Task: estimate the r2SCAN+rVV10 result for the reaction Hf(HCOO)4* → Hf vacancy + Hf(HCOO)4(g) at a top Hf atom (originally bonded to 5 F and 1 O) on amorphous HfO2 with 6.7 F per nm² (1.19 nm² cell) (remark: not checked against measurements; a state may be metastable; one patch of a glass that a learned potential made; the surface is metastable, as it has a lower form).
Answer: desorption energy of the etch product 5.42 eV

Task: estimate the transition-state theory on optB88-vdW//r2SCAN+rVV10 result for the reaction Hf(MeCp)2Me(OMe) → Hf(MeCp)2(OMe)* + Me* (Hf(MeCp)2Me(OMe) = methoxo(methyl)bis(methylcyclopentadienyl)hafnium) on pristine amorphous Al2O3 (10 Pa gas pressure, 1.11 nm² cell) (remark: r2SCAN+rVV10 missed its lab check on sticking probabilities; no saddle was found; one patch of a glass that a learned potential made; the adsorbed molecule has a nearly broken bond; the product can fall back, so it assumes a further step that takes 1 s).
Answer: log10 of the net rate per site in s⁻¹, ignoring competing reactions (150 °C) 4.1, log10 of the net rate per site in s⁻¹, ignoring competing reactions (250 °C) 4.1, log10 of the net rate per site in s⁻¹, ignoring competing reactions (350 °C) 4.0 and log10 of the net rate per site in s⁻¹, ignoring competing reactions (450 °C) 2.8

Task: estimate the r2SCAN+rVV10 result for a Cu adatom on Ru(10-10) (remark: this method missed its lab check on barriers; the slab's magnetism may be an artefact).
Answer: hopping diffusion barrier in the easiest direction 0.278 eV and hopping diffusion barrier in the second easiest direction 0.856 eV

Task: estimate the r²SCAN result for a-InGaZnO4 (cooled at 270 K/ps) with interstitial H (charge -1, H bonded to an O whose neighbours are Ga at 2.03 Å, In at 2.26 Å, In at 2.27 Å, next O at 1.6 Å from the H) (remark: a learned potential made the glass; this method's wavenumbers just missed their lab check).
Answer: harmonic O-H stretch wavenumber 2788 cm-1, O-H bond length 1.012 Å and Bader charge of H 0.62 e

Task: estimate the r2SCAN+rVV10 result for ZrCl4 adsorbed on α-cristobalite SiO2(101) with 4.9 Si-CH3 per nm² (coverage 0.61 per nm², intact) (remark: not checked against measurements).
Answer: adsorption energy (negative if bound) -0.32 eV

Q: What does r2SCAN with semicore states give for an O atom (bonded to 3 In at 2.08 to 2.09 Å) in amorphous In-Ga-Zn oxide (In:Ga:Zn = 4:2:3) (defect-free, quenched sample 3) (remark: such values missed their lab check; a learned potential made the glass)?
A: The quadrupole coupling C_Q of ¹⁷O is 4.18 MHz.

Task: estimate the r²SCAN result for a Ga atom (bonded to 4 O; 3.99 Å from the defect) at interstitial H (charge -1; as H on metal; nearest metals Ga at 1.6 Å, In at 2.4 Å, Zn at 2.9 Å, Ga at 2.9 Å and Ga at 3.0 Å) in amorphous In-Ga-Zn oxide (In:Ga:Zn = 1:3:6) (remark: such values missed their lab check; a learned potential made the glass; usually not the lowest form at this charge).
Answer: quadrupole coupling C_Q of ⁷¹Ga 10.2 MHz and field-gradient asymmetry η 0.74

Task: estimate the RPBE//rev-vdW-DF2 result for loss of one H atom from adsorbed CH2NH to the surface, forming CH2N* and H*, on Si-terminated TiSi2 (C54) (111).
Answer: activation barrier from the adsorbed reactant 1.32 eV and energy of the transition state relative to the gas-phase reactant 0.34 eV

Task: estimate the r²SCAN result for a Zn atom (bonded to 4 O; 3.44 Å from the defect) at an O vacancy holding one H (charge -1; as H on metal; the missing O was bonded to 1 Ga and 2 Zn; nearest metals Zn at 1.6 Å, Ga at 1.6 Å, Zn at 2.2 Å, Zn at 2.6 Å and In at 3.3 Å) in amorphous phase of In-Ga-Zn-O with 2:1:1 cation stoichiometry (remark: such values missed their lab check; a learned potential made the glass; the structure isn't a minimum in HSE06; it may ionize in a larger cell; metals trap two of the electrons, and in HSE06 such forms are almost never as stable as charge +1).
Answer: quadrupole coupling C_Q of ⁶⁷Zn -10.4 MHz and field-gradient asymmetry η 0.15

Q: What does detailed balance with unit sticking on optB88-vdW//rev-vdW-DF2 give for adsorbed AlCl on Al/Sc-terminated Al3Sc(111) (remark: the same calculation in rev-vdW-DF2 missed its lab check on binding energies)?
A: The log10 of the desorption rate constant in s⁻¹ (200 °C) is -4.3, the log10 of the desorption rate constant in s⁻¹ (300 °C) is -0.8 and the log10 of the desorption rate constant in s⁻¹ (400 °C) is 1.6.

Q: What does PBEsol on r2SCAN geometries give for the Zn_W defect in tungsten mononitride [Pm-3m] (chemical-potential range limited by precipitation of the pure elements or by vacancies forming spontaneously, without other compounds as competing phases) (remark: not checked against measurements)?
A: The solution energy (W-rich, Zn from bulk Zn) is 2.85 eV and the solution energy (N-rich, Zn from bulk Zn) is 1.76 eV.

Q: What does DD-PBE0 on HSE06 geometries give for Mg on Si's site in beta-Si3N4 [P63/m] (charge -1, spin 1/2, about Cs symmetry, nucleus: Si with 4 N at 1.64 to 1.77 Å, 3.52 Å from the atom with the most spin, mean of 2 alike)?
A: The net spin on the atom (in its Voronoi cell) is 0.000 electrons.

Q: What does HSE06 on r2SCAN+rVV10 geometries give for HfO2:Sc (12.5 cat%) in the monoclinic P21/c phase with compensating V_O on 3.12% of sites (Hf28Sc4O62 SQS supercell, one configuration, matched to the polar phase's (001) plane at +2% biaxial strain, own lowest-energy orientation) (remark: not checked against measurements)?
A: The theoretical band gap (counting any defect levels) is 5.1 eV.

Task: estimate the rev-vdW-DF2 result for the CH2C(O)CHCO* + O* → CHC(O)CHCO* + OH* step on the (0001) surface of Co (remark: this method missed its lab check).
Answer: activation barrier from the separately adsorbed reactants 1.43 eV

Task: estimate the ωB97M(2)//PBE0-D3(BJ) result for gaseous Fe(dmp)3 (dmp: 3-dimethylaminopropyl) (remark: a ground state's spin is unsure).
Answer: energy of the sextet relative to the quartet 60.3 kJ/mol and energy of the doublet relative to the quartet -11.5 kJ/mol

Task: estimate the r2SCAN on HSE06 geometries result for the O_N defect in h-boron nitride (at the measured lattice, charge 0, spin 1/2, about Cs symmetry, nucleus: B with 2 N at 1.47 Å and 1 O at 1.61 Å, with the most spin).
Answer: quadrupole coupling eQVzz/h of ¹¹B 2.75 MHz and net spin on the atom (in its Voronoi cell) 0.608 electrons

Q: What does rev-vdW-DF2 give for interstitial P in the subsurface of Al-terminated θ-CuAl2(001) (1.4 phosphorus atoms per nm², in the most stable of the sites lying 2.15 to 4.3 Å under the surface) (remark: a whole plane shifted sideways, so it may depend on the slab's size; metastable, as a structure with a displaced host atom lies lower)?
A: The vibrational frequency of P in the fixed host (lowest of three modes) is 196 cm⁻¹, the vibrational frequency of P in the fixed host (middle of three modes) is 250 cm⁻¹ and the vibrational frequency of P in the fixed host (highest of three modes) is 267 cm⁻¹.

Task: estimate the RPBE ΔSCF on r2SCAN+rVV10 geometries result for a C atom (in C5MoO5; bonded to O and Mo; one of 2 alike) of reacted Mo(CO)6 (split into C5MoO5 (on Al and Ru) and CO (on Al and Ru)) on bare, unpassivated (110) RuAl (areal coverage of 1.00 per square nanometer) (remark: not checked against measurements; other products may be lower).
Answer: core-level C 1s binding-energy shift (relative to C bonded to O and Mo in gaseous hexacarbonylmolybdenum, after adding the adsorbate-free surface's work function) -2.92 eV

Task: estimate the RPBE//rev-vdW-DF2 result for CH3NCH2(ads) on hex. MoSi2(10-11) (Si-term.) (remark: the same calculation in rev-vdW-DF2 missed its lab check on binding energies).
Answer: harmonic free energy of adsorption at 10 Pa (200 °C) 0.49 eV, harmonic free energy of adsorption at 10 Pa (300 °C) 0.77 eV and harmonic free energy of adsorption at 10 Pa (400 °C) 1.05 eV

Task: estimate the ωB97M-V//r2SCAN+rVV10 result for AlMe2Cl adsorbed on fluorinated wurtzite ZnO(0001), with 5.6 bridging F per nm² (0.92 intact molecules per nm²) (remark: not checked against measurements; the slab has an unscreened polarization field; at best metastable, as a reacted form is lower in r2SCAN+rVV10; a bond of the surface opens).
Answer: adsorption energy (against half a free [AlMe2Cl]2 molecule) -1.80 eV

Q: What does r2SCAN molecular dynamics give for the recoil ejection of SiCl from the surface of Cl-Si(111) with one Si-Cl bond on each topmost Si atom (single 8.435 eV recoil event, entire SiCl fragment knocked perpendicularly away from the surface, initially held by 3 Si–Si bonds with its Si atom 2.06 Å lower than the highest atom, lateral cell area 1.15 nm², 0 K)?
A: The kinetic energy of the SiCl along the normal (at 140.08 fs) is 0.59 eV.

Task: estimate the PBEsol result for diffusion of the N vacancy along the (11-21) twin boundary in WC-type TaN (remark: not checked against measurements).
Answer: segregation energy from the same defect in bulk TaN (negative if bound) -1.53 eV

Q: What does rev-vdW-DF2 give for SiClOC(CH3)(CHC(CH3)(O))* → SiOC(CH3)(CHC(CH3)(O))* + Cl* on the Si-terminated (011) surface of MnP-type RhSi (b < a < c) (remark: not checked against measurements)?
A: The reaction energy (each species adsorbed separately) is 0.46 eV.

Q: What does DLPNO-CCSD(T)/CBS//B3LYP-D4 plus ωB97M-V/SMD solvation give for the aqueous cleavage of the Si-O bond of Si(OH)3-OSi(OH)3 (a cluster model of SiO2) by water (no further explicit waters, etchant at 1 mol/L, associative path) (remark: this method missed its lab check)?
A: The Gibbs energy barrier at 25 °C (largest rise from the reactants or any minimum reached first) is 143.8 kJ/mol and the log10 of the Eyring rate per bond in s⁻¹ (25 °C, in pure water) is -12.4.

Q: What does HSE06 give for the Sr_Cu defect in cuprite cuprous oxide?
A: The distance from the Sr atom to its nearest neighbour, O (charge +1) is 2.31 Å, the displacement of the Sr atom from the lattice site (charge +1) is 0.84 Å, the distance from the Sr atom to its nearest neighbour, O (charge 0) is 2.32 Å and the displacement of the Sr atom from the lattice site (charge 0) is 0.78 Å.

Q: What does scalar-relativistic MP2 give for an isolated pair of neutral Mo and La atoms (lowest electronic state found, head-on collision, by centre-of-mass energy) (remark: not checked against measurements; less sure, as one determinant describes the pair poorly)?
A: The distance of closest approach (at 300 eV) is 0.968 Å.

Q: What does r2SCAN+rVV10 give for the band of the in-plane vibration of H bonded to three Mo (the lower in wavenumber of 2 such; one mode per cell) at the reacting site before the step Br* + H* → HBr (earlier: HBr dissociates at a bond to H) on pristine Mo(110) (1.1 nm² per periodic cell) (remark: such values missed their lab check in r2SCAN+rVV10)?
A: The harmonic wavenumber is 804 cm-1 and the harmonic wavenumber with D in place of H is 569 cm-1.

Task: estimate the RPBE//rev-vdW-DF2 result for Rh(hfac)(CO)2* → Rh(CO)2* + hfac* on the Rh(211) surface (hfac: hexafluoroacetylacetonate) (remark: this method puts whole depositions too far uphill).
Answer: reaction energy (each species adsorbed separately) -0.11 eV

Q: What does rev-vdW-DF2 with spin-orbit coupling give for a van der Waals stack of two oppositely oriented ZrSe2 monolayers in the AbC AcB arrangement (planes listed from the bottom, A/B/C for anions, doped via symmetric top and back gates, Fermi-Dirac smearing of 300 K, coordinates frozen, lower vacuum potential subtracted from upper, both extrapolated to halfway between the outermost atoms) (remark: the same calculation in r2SCAN+rVV10 missed its lab check)?
A: The electrostatic potential step with 3×10¹³ electrons per cm² is 25.2 mV.

Q: What does HSE06 give for a regular Si-Si bond near the Si(001)/SiO2 interface (nitrided SiO2) (1.2 Å into the Si from interface 1, total charge 0, reaction: Si-Si + H2O → Si-OH + H-Si) (remark: one path at one site in one model; not checked against measurements)?
A: The energy of the initial state relative to the neutral site alone and H2O in the gas is -0.16 eV, the energy of the transition state relative to the neutral site alone and H2O in the gas is 1.99 eV and the energy of the final state relative to the neutral site alone and H2O in the gas is 0.52 eV.

Task: estimate the r2SCAN with semicore states result for an O atom (bonded to 3 Ga at 1.86 to 1.94 Å) in amorphous Ga2O3 (defect-free, quenched sample 1) (remark: such values missed their lab check; a learned potential made the glass).
Answer: quadrupole coupling C_Q of ¹⁷O 6.09 MHz

Task: estimate the rev-vdW-DF2 result for the dissociation of adsorbed CH3C(CH3)OH into adsorbed CH3C(CH2)OH and H on Cu(111) (remark: not checked against measurements).
Answer: reaction energy (each species adsorbed separately) -0.23 eV